r²SCAN predicts that AlInTe₄Zn (space group I4̄, #82) has a lowest optical phonon at the zone centre (negative if imaginary) of 57.31 cm⁻¹.